Relaxed structures from a DFT study of interstitial Pd at the Lomer edge dislocation in Ge (Fd-3m)

They can include metastable forms and reference structures, such as a clean host or a free molecule. Learned potentials proposed many of the starting structures, and made any amorphous part.

The defect in the dipole's cell (Ge560Pd, charge -2), relaxed in r2SCAN:
561
Lattice="19.962 -20.1924 -2.0262 19.9653 20.1924 1.9898 0 0 16.0607" pbc="T T T"
Ge 20.072 -18.028 -0.015
Ge 22.172 -16.582 -0.018
Ge 18.216 -16.512 -0.001
Ge 20.5 -12.262 -0.015
Ge 24.511 -12.268 -0.019
Ge 16.588 -12.211 -0.015
Ge 12.656 -12.091 -0.015
Ge 14.66 -10.767 -0.015
Ge 18.562 -10.793 -0.015
Ge 22.509 -10.818 -0.017
Ge 26.574 -10.843 -0.019
Ge 8.645 -6.773 -0.009
Ge 12.641 -6.771 -0.012
Ge 16.517 -6.608 -0.013
Ge 20.39 -6.499 -0.015
Ge 24.411 -6.464 -0.014
Ge 28.513 -6.339 0.002
Ge 32.625 -6.294 -0.032
Ge 10.642 -5.474 -0.01
Ge 6.78 -5.264 -0.008
Ge 14.506 -5.263 -0.012
Ge 18.356 -5.059 -0.015
Ge 22.326 -5.038 -0.017
Ge 26.367 -4.964 -0.018
Ge 34.806 -4.959 -0.018
Ge 30.529 -4.803 -0.017
Ge 9.402 -1.308 -0.008
Ge 11.894 -1.306 -0.01
Ge 5.645 -0.82 -0.003
Ge 15.653 -0.819 -0.013
Ge 1.63 -0.743 0.001
Ge 19.669 -0.748 -0.015
Ge 23.684 -0.697 -0.014
Ge 37.537 -0.685 -0.034
Ge 27.762 -0.573 -0.027
Ge 33.608 -0.504 0.022
Ge 19.697 -19.437 1.99
Ge 18.381 -15.108 2.004
Ge 22.35 -15.15 1.991
Ge 20.415 -13.681 1.997
Ge 24.438 -13.732 1.989
Ge 16.517 -13.588 1.989
Ge 10.642 -9.43 1.996
Ge 14.659 -9.426 1.993
Ge 18.559 -9.399 1.993
Ge 22.503 -9.37 1.993
Ge 26.562 -9.355 1.998
Ge 30.599 -9.329 1.986
Ge 8.628 -8.106 1.998
Ge 12.654 -8.103 1.995
Ge 16.585 -7.98 1.994
Ge 20.491 -7.924 1.993
Ge 24.5 -7.923 1.993
Ge 28.562 -7.839 2.002
Ge 10.647 -4.17 1.998
Ge 6.87 -3.901 2
Ge 14.425 -3.899 1.996
Ge 18.177 -3.642 1.993
Ge 22.147 -3.607 1.99
Ge 26.243 -3.501 1.987
Ge 34.973 -3.495 1.985
Ge 30.6 -3.219 1.951
Ge 8.873 -2.596 1.999
Ge 12.42 -2.597 1.997
Ge 5.191 -2.217 2.003
Ge 16.106 -2.216 1.995
Ge 20.051 -2.151 1.991
Ge 24.054 -2.11 1.992
Ge 37.162 -2.104 1.971
Ge 28.213 -1.972 1.982
Ge 33.022 -1.953 1.97
Ge 8.283 1.976 2.004
Ge 13.016 1.975 1.997
Ge 4.123 2.118 2.01
Ge 17.173 2.116 1.991
Ge 21.181 2.158 1.991
Ge 25.128 2.217 1.988
Ge 36.124 2.271 2.01
Ge 28.845 2.554 1.955
Ge 32.375 2.569 1.972
Ge 10.649 3.249 2.002
Ge 6.314 3.503 2.006
Ge 14.983 3.506 1.996
Ge 19.083 3.612 1.992
Ge 23.06 3.644 1.989
Ge 26.837 3.873 1.969
Ge 34.381 3.889 1.969
Ge 30.604 4.147 1.961
Ge 8.624 7.833 2.005
Ge 12.663 7.835 1.999
Ge 16.738 7.928 1.994
Ge 20.753 7.924 1.987
Ge 24.664 7.972 1.981
Ge 28.595 8.096 1.978
Ge 10.643 9.346 2.003
Ge 14.672 9.357 1.998
Ge 18.743 9.373 1.99
Ge 22.69 9.394 1.984
Ge 26.589 9.419 1.981
Ge 30.606 9.424 1.977
Ge 24.733 13.583 1.984
Ge 16.819 13.738 1.996
Ge 20.855 13.698 1.988
Ge 22.894 15.133 1.986
Ge 18.915 15.16 1.99
Ge 20.064 -18.031 3.998
Ge 22.165 -16.584 3.996
Ge 18.189 -16.539 3.998
Ge 20.503 -12.258 4.002
Ge 24.509 -12.271 4.001
Ge 16.584 -12.214 3.997
Ge 12.651 -12.095 3.998
Ge 14.656 -10.77 3.999
Ge 18.559 -10.795 3.999
Ge 22.51 -10.816 4.001
Ge 26.572 -10.848 4.002
Ge 8.646 -6.773 4.006
Ge 12.643 -6.77 4.003
Ge 16.522 -6.607 4.001
Ge 20.4 -6.496 3.999
Ge 24.429 -6.456 3.996
Ge 28.557 -6.301 3.993
Ge 32.651 -6.296 3.987
Ge 10.644 -5.474 4.005
Ge 6.781 -5.264 4.007
Ge 14.509 -5.263 4.003
Ge 18.363 -5.059 4
Ge 22.34 -5.037 3.998
Ge 26.396 -4.957 3.995
Ge 34.818 -4.958 3.988
Ge 30.606 -4.752 3.979
Ge 9.402 -1.307 4.007
Ge 11.895 -1.306 4.005
Ge 5.639 -0.82 4.012
Ge 15.658 -0.82 4.002
Ge 1.614 -0.745 4.015
Ge 19.679 -0.749 3.999
Ge 23.706 -0.699 3.999
Ge 37.51 -0.69 3.98
Ge 27.809 -0.562 3.991
Ge 33.411 -0.554 3.989
Ge 7.868 0.56 4.01
Ge 13.43 0.561 4.005
Ge 3.767 0.701 4.016
Ge 17.53 0.704 3.999
Ge 21.556 0.754 3.998
Ge 25.581 0.821 3.994
Ge 35.641 0.835 3.984
Ge 29.359 1.292 3.985
Ge 31.856 1.294 3.989
Ge 10.648 4.783 4.009
Ge 6.448 4.964 4.015
Ge 14.845 4.966 4.003
Ge 18.901 5.042 3.999
Ge 22.881 5.06 3.994
Ge 26.748 5.245 3.979
Ge 34.466 5.259 3.976
Ge 30.607 5.455 3.974
Ge 8.601 6.319 4.013
Ge 12.692 6.322 4.007
Ge 16.813 6.465 4.002
Ge 20.845 6.498 3.996
Ge 24.733 6.594 3.985
Ge 28.609 6.757 3.982
Ge 32.6 6.765 3.979
Ge 18.746 10.824 3.999
Ge 22.691 10.791 3.992
Ge 26.59 10.761 3.989
Ge 14.669 10.859 4.004
Ge 24.665 12.21 3.991
Ge 16.744 12.275 4.003
Ge 20.759 12.269 3.995
Ge 12.657 12.382 4.005
Ge 19.109 16.592 3.998
Ge 23.084 16.551 3.994
Ge 21.211 18.043 3.996
Ge 19.695 -19.437 6.004
Ge 22.348 -15.152 6.005
Ge 18.376 -15.115 5.999
Ge 20.411 -13.687 6.002
Ge 24.437 -13.735 6.005
Ge 16.521 -13.583 6.006
Ge 10.643 -9.43 6.01
Ge 14.661 -9.426 6.006
Ge 18.561 -9.398 6.006
Ge 22.51 -9.365 6.006
Ge 26.578 -9.338 6.003
Ge 30.606 -9.324 6
Ge 8.629 -8.106 6.013
Ge 12.655 -8.104 6.009
Ge 16.587 -7.98 6.007
Ge 20.495 -7.923 6.006
Ge 24.509 -7.916 6.005
Ge 28.587 -7.811 6.005
Ge 10.647 -4.17 6.013
Ge 6.87 -3.901 6.015
Ge 14.427 -3.899 6.011
Ge 18.181 -3.642 6.008
Ge 22.154 -3.607 6.005
Ge 26.257 -3.499 6.003
Ge 34.956 -3.493 5.994
Ge 30.604 -3.234 5.999
Ge 8.873 -2.596 6.014
Ge 12.421 -2.597 6.012
Ge 5.189 -2.218 6.018
Ge 16.109 -2.216 6.01
Ge 20.056 -2.152 6.006
Ge 24.064 -2.111 6.006
Ge 37.152 -2.107 5.986
Ge 28.227 -1.971 6
Ge 32.985 -1.967 5.995
Ge 8.281 1.975 6.019
Ge 13.018 1.975 6.012
Ge 4.118 2.117 6.024
Ge 17.175 2.116 6.005
Ge 21.184 2.156 6.005
Ge 25.135 2.217 6
Ge 36.081 2.231 5.989
Ge 28.833 2.59 5.991
Ge 32.384 2.595 5.991
Ge 10.649 3.248 6.016
Ge 6.311 3.502 6.021
Ge 14.985 3.506 6.011
Ge 19.085 3.612 6.007
Ge 23.063 3.643 6.002
Ge 26.826 3.891 5.994
Ge 34.387 3.902 5.987
Ge 30.606 4.164 5.989
Ge 8.626 7.832 6.021
Ge 12.665 7.835 6.016
Ge 16.737 7.929 6.009
Ge 20.754 7.923 6.003
Ge 24.666 7.968 5.995
Ge 28.595 8.092 5.991
Ge 10.645 9.346 6.019
Ge 14.672 9.358 6.013
Ge 18.744 9.373 6.007
Ge 22.692 9.392 5.999
Ge 26.59 9.417 5.995
Ge 30.604 9.423 5.992
Ge 24.735 13.583 5.998
Ge 16.826 13.739 6.011
Ge 20.857 13.697 6.003
Ge 22.895 15.132 6.001
Ge 18.917 15.159 6.006
Ge 20.069 -18.029 8.01
Ge 22.169 -16.584 8.011
Ge 18.206 -16.524 8.003
Ge 20.501 -12.262 8.01
Ge 24.514 -12.267 8.01
Ge 16.589 -12.21 8.012
Ge 12.656 -12.091 8.014
Ge 14.66 -10.767 8.014
Ge 18.563 -10.793 8.013
Ge 22.51 -10.818 8.01
Ge 26.578 -10.839 8.01
Ge 8.646 -6.773 8.021
Ge 12.643 -6.771 8.017
Ge 16.522 -6.608 8.016
Ge 20.4 -6.497 8.014
Ge 24.43 -6.456 8.011
Ge 28.558 -6.299 8.016
Ge 32.654 -6.295 8.008
Ge 10.644 -5.474 8.02
Ge 6.781 -5.265 8.022
Ge 14.509 -5.263 8.018
Ge 18.363 -5.06 8.015
Ge 22.34 -5.037 8.013
Ge 26.397 -4.955 8.012
Ge 34.818 -4.952 8.002
Ge 30.607 -4.757 8.018
Ge 9.402 -1.307 8.021
Ge 11.895 -1.306 8.02
Ge 5.639 -0.821 8.026
Ge 15.659 -0.821 8.017
Ge 1.614 -0.745 8.029
Ge 19.68 -0.749 8.013
Ge 23.708 -0.698 8.012
Ge 37.508 -0.689 7.992
Ge 27.812 -0.556 8.005
Ge 33.406 -0.548 7.997
Ge 7.868 0.56 8.025
Ge 13.431 0.561 8.019
Ge 3.766 0.701 8.03
Ge 17.53 0.704 8.013
Ge 21.558 0.753 8.012
Ge 25.583 0.823 8.007
Ge 35.638 0.836 7.993
Ge 29.362 1.299 7.999
Ge 31.859 1.307 8
Ge 10.648 4.784 8.025
Ge 6.448 4.964 8.029
Ge 14.845 4.965 8.018
Ge 18.9 5.043 8.014
Ge 22.882 5.059 8.009
Ge 26.743 5.252 8.006
Ge 34.473 5.266 7.994
Ge 30.606 5.466 7.999
Ge 8.602 6.319 8.028
Ge 12.693 6.321 8.023
Ge 16.812 6.467 8.018
Ge 20.846 6.496 8.011
Ge 24.73 6.598 8.007
Ge 28.606 6.763 8.002
Ge 32.602 6.768 7.997
Ge 18.747 10.824 8.014
Ge 22.693 10.789 8.007
Ge 26.591 10.76 8.003
Ge 14.674 10.859 8.021
Ge 24.666 12.209 8.005
Ge 16.747 12.276 8.018
Ge 20.761 12.268 8.009
Ge 12.665 12.382 8.024
Ge 19.103 16.592 8.014
Ge 23.081 16.55 8.009
Ge 21.206 18.041 8.011
Ge 19.711 -19.434 10.019
Ge 18.38 -15.112 10.015
Ge 22.351 -15.149 10.018
Ge 20.414 -13.685 10.018
Ge 24.439 -13.731 10.017
Ge 16.525 -13.58 10.02
Ge 10.643 -9.43 10.026
Ge 14.661 -9.426 10.023
Ge 18.561 -9.399 10.022
Ge 22.504 -9.371 10.018
Ge 26.573 -9.34 10.018
Ge 30.602 -9.321 10.018
Ge 8.629 -8.106 10.029
Ge 12.655 -8.104 10.025
Ge 16.586 -7.981 10.023
Ge 20.492 -7.924 10.021
Ge 24.502 -7.922 10.017
Ge 28.578 -7.813 10.024
Ge 10.647 -4.171 10.028
Ge 6.87 -3.901 10.03
Ge 14.426 -3.899 10.025
Ge 18.178 -3.643 10.022
Ge 22.149 -3.607 10.019
Ge 26.248 -3.498 10.018
Ge 34.965 -3.488 10.008
Ge 30.602 -3.209 10.024
Ge 8.873 -2.596 10.028
Ge 12.421 -2.597 10.027
Ge 5.19 -2.217 10.033
Ge 16.107 -2.216 10.025
Ge 20.052 -2.151 10.021
Ge 24.058 -2.11 10.021
Ge 37.161 -2.105 10
Ge 28.215 -1.966 10.015
Ge 33.007 -1.949 10.012
Ge 8.283 1.975 10.033
Ge 13.017 1.975 10.027
Ge 4.121 2.117 10.038
Ge 17.174 2.116 10.02
Ge 21.182 2.157 10.018
Ge 25.134 2.217 10.015
Ge 36.108 2.26 9.978
Ge 28.839 2.577 10.015
Ge 32.386 2.596 10.009
Ge 10.65 3.248 10.031
Ge 6.313 3.502 10.035
Ge 14.984 3.506 10.025
Ge 19.084 3.612 10.021
Ge 23.063 3.642 10.017
Ge 26.831 3.884 10.014
Ge 34.389 3.904 10.001
Ge 30.606 4.162 10.008
Ge 8.627 7.835 10.035
Ge 12.664 7.837 10.031
Ge 16.737 7.931 10.026
Ge 20.754 7.923 10.018
Ge 24.664 7.972 10.014
Ge 28.594 8.097 10.009
Ge 10.646 9.351 10.035
Ge 14.671 9.361 10.031
Ge 18.745 9.372 10.021
Ge 22.69 9.394 10.016
Ge 26.589 9.42 10.012
Ge 30.606 9.424 10.008
Ge 24.735 13.582 10.013
Ge 16.825 13.741 10.026
Ge 20.857 13.696 10.018
Ge 22.895 15.132 10.016
Ge 18.917 15.158 10.021
Ge 20.074 -18.027 12.027
Ge 22.173 -16.581 12.026
Ge 18.209 -16.521 12.024
Ge 20.501 -12.263 12.028
Ge 24.511 -12.268 12.026
Ge 16.589 -12.212 12.03
Ge 12.657 -12.091 12.031
Ge 10.641 -10.768 12.034
Ge 14.661 -10.767 12.031
Ge 18.562 -10.793 12.03
Ge 22.509 -10.818 12.027
Ge 26.574 -10.843 12.024
Ge 8.645 -6.773 12.036
Ge 12.642 -6.771 12.033
Ge 16.519 -6.608 12.031
Ge 20.393 -6.498 12.027
Ge 24.415 -6.463 12.021
Ge 28.542 -6.296 12.032
Ge 32.634 -6.278 12.036
Ge 10.643 -5.474 12.035
Ge 6.781 -5.264 12.037
Ge 14.507 -5.263 12.033
Ge 18.357 -5.059 12.031
Ge 22.328 -5.037 12.028
Ge 26.371 -4.959 12.026
Ge 34.816 -4.958 12.009
Ge 30.571 -4.73 12.041
Ge 9.402 -1.308 12.036
Ge 11.895 -1.307 12.035
Ge 5.644 -0.82 12.041
Ge 15.655 -0.82 12.031
Ge 1.626 -0.743 12.044
Ge 19.672 -0.749 12.028
Ge 23.694 -0.697 12.026
Ge 37.532 -0.685 12.003
Ge 27.786 -0.565 12.024
Ge 33.518 -0.476 11.961
Ge 7.871 0.56 12.04
Ge 13.428 0.561 12.034
Ge 3.773 0.702 12.045
Ge 17.527 0.704 12.028
Ge 21.55 0.755 12.026
Ge 25.573 0.821 12.022
Ge 35.701 0.88 11.977
Ge 29.372 1.268 12.018
Ge 31.876 1.295 12.017
Ge 10.648 4.784 12.039
Ge 6.449 4.965 12.043
Ge 14.845 4.966 12.033
Ge 18.901 5.042 12.029
Ge 22.882 5.059 12.024
Ge 26.746 5.251 12.02
Ge 34.478 5.27 12.006
Ge 30.609 5.469 12.013
Ge 8.602 6.319 12.042
Ge 12.693 6.322 12.037
Ge 16.814 6.465 12.032
Ge 20.846 6.497 12.026
Ge 24.731 6.597 12.022
Ge 28.608 6.764 12.017
Ge 32.606 6.77 12.012
Ge 18.747 10.823 12.028
Ge 22.692 10.791 12.023
Ge 26.59 10.762 12.02
Ge 14.669 10.864 12.041
Ge 24.665 12.21 12.021
Ge 16.747 12.275 12.031
Ge 20.759 12.27 12.025
Ge 12.657 12.393 12.049
Ge 19.108 16.592 12.028
Ge 23.083 16.551 12.024
Ge 21.21 18.042 12.027
Ge 19.716 -19.433 14.036
Ge 18.378 -15.115 14.039
Ge 22.351 -15.149 14.035
Ge 20.412 -13.686 14.037
Ge 24.439 -13.732 14.033
Ge 16.523 -13.583 14.04
Ge 10.643 -9.429 14.041
Ge 14.661 -9.425 14.039
Ge 18.56 -9.398 14.038
Ge 22.504 -9.369 14.036
Ge 26.569 -9.344 14.031
Ge 30.598 -9.325 14.031
Ge 8.628 -8.105 14.044
Ge 12.655 -8.103 14.04
Ge 16.586 -7.979 14.039
Ge 20.491 -7.922 14.037
Ge 24.501 -7.919 14.034
Ge 28.571 -7.82 14.035
Ge 10.644 -4.171 14.043
Ge 6.872 -3.902 14.045
Ge 14.42 -3.9 14.041
Ge 18.161 -3.643 14.038
Ge 22.106 -3.611 14.035
Ge 26.137 -3.514 14.032
Ge 35.031 -3.526 14.027
Ge 8.873 -2.595 14.044
Ge 12.417 -2.598 14.043
Ge 5.195 -2.216 14.049
Ge 16.096 -2.215 14.04
Ge 20.027 -2.152 14.037
Ge 23.996 -2.112 14.038
Ge 37.188 -2.1 14.014
Ge 28.074 -2.006 14.03
Ge 33.313 -1.788 14.016
Ge 8.284 1.976 14.048
Ge 13.016 1.975 14.042
Ge 17.174 2.116 14.035
Ge 21.182 2.157 14.034
Ge 25.133 2.216 14.031
Ge 36.113 2.261 14.004
Ge 28.847 2.578 14.01
Ge 32.397 2.604 14.008
Ge 10.65 3.248 14.046
Ge 14.984 3.506 14.04
Ge 19.085 3.611 14.037
Ge 23.063 3.642 14.031
Ge 26.834 3.881 14.026
Ge 34.399 3.911 14.015
Ge 30.611 4.164 14.02
Ge 8.625 7.833 14.049
Ge 12.664 7.836 14.045
Ge 16.738 7.928 14.039
Ge 20.754 7.923 14.033
Ge 24.664 7.972 14.029
Ge 28.595 8.097 14.025
Ge 10.643 9.348 14.049
Ge 14.673 9.357 14.044
Ge 18.744 9.373 14.036
Ge 22.69 9.394 14.031
Ge 26.589 9.42 14.028
Ge 24.734 13.583 14.028
Ge 16.824 13.738 14.038
Ge 20.856 13.698 14.034
Ge 22.895 15.133 14.031
Ge 18.917 15.161 14.037
Ge 30.341 -3.258 14.082
Ge 4.123 2.118 14.053
Ge 6.314 3.503 14.05
Pd 31.193 -1.184 14.963
Ge 17.524 0.704 16.044
Ge 21.544 0.755 16.044
Ge 25.559 0.824 16.044
Ge 29.371 1.243 15.99
Ge 31.901 1.274 15.992
Ge 14.845 4.965 16.048
Ge 18.901 5.042 16.044
Ge 22.882 5.058 16.039
Ge 26.747 5.25 16.031
Ge 34.476 5.264 16.029
Ge 30.61 5.467 16.026
Ge 16.813 6.465 16.047
Ge 20.846 6.496 16.041
Ge 24.731 6.596 16.035
Ge 28.609 6.763 16.032
Ge 32.607 6.768 16.028
Ge 18.745 10.826 16.044
Ge 22.691 10.792 16.038
Ge 26.59 10.763 16.035
Ge 24.665 12.211 16.036
Ge 16.743 12.276 16.047
Ge 20.759 12.27 16.04
Ge 19.129 16.595 16.045
Ge 23.092 16.55 16.04
Ge 21.224 18.045 16.042
Ge 7.871 0.561 16.056
Ge 13.427 0.562 16.05
Ge 3.776 0.703 16.062
Ge 35.742 0.922 16.054
Ge 10.648 4.783 16.054
Ge 6.448 4.964 16.059
Ge 8.601 6.319 16.057
Ge 12.692 6.321 16.052
Ge 14.671 10.858 16.051
Ge 12.658 12.378 16.055
